Calculated properties

K2 Rh2 S1 Se3 (Cm) by r2SCAN => volume 22.4 A^3/atom
Al1 Rh1 Ru1 Si1 (F-43m), neutral Al vacancy defect (v_Al), 32-atom supercell, referenced to the pure elements by vdW-DF-cx (remark: doubtful: it includes the strain energy of another functional's geometry) => E_f 1.03 eV
Ga4 Hf3 Mg4 Rh4 Zr1 (P-43m) by PBEsol => D(E) averaged from about 0.4 eV below to about 0.4 eV above EF 0.441 states/eV per atom, mixing energy relative to MgHfRhGa and MgZrRhGa in the F-43m structure -0.406 meV atom⁻¹
Al1 Co2 Ta1 (Fm-3m), Na-for-Ta substitution (Na_Ta), sublattice concentration 1/8 by PBEsol => D(E) averaged from about 0.4 eV below to about 0.4 eV above EF 0.551 states/eV per atom, spin polarisation in the vicinity of the Fermi level 17.61 %, net μ_spin per cell 11.71 μ_B, maximum local spin moment 0.821 μ_B
Ca1 O1, Ir-for-Ca substitution (Ir_Ca), sublattice concentration 1/16 by HSE06 => theoretical max. energy gap near EF 2.723 eV, theoretical energy of the lowest unoccupied state relative to the highest occupied state 2.723 eV, net μ_spin per cell 1 μ_B, maximum local spin moment 0.788 μ_B [lab value: undoped Ca1 O1 (NaCl type, Fm-3m): band gap = 7.0 eV (approximate value)]
GaAl2PSb2 (Imm2), (100) surface, 6.3 Å film by HSE06 => theoretical direct band gap 0.980 eV
Ni2 W1(10-10) surface (P6/mmm), 3.5-Å-thick slab by PBEsol => nearest-neighbor distance averaged over all atoms 2.361 Å, geometric slab thickness excluding atomic radii 2.276 Å, smallest interatomic separation 2.276 Å
Ge3 Sc10 Te3 (P-62m), neutral Ge-on-Te antisite defect (Ge_Te), 32-atom supercell, referenced to the pure elements by vdW-DF3-opt2 (remark: doubtful: it includes the strain energy of another functional's geometry) => E_f 0.03 eV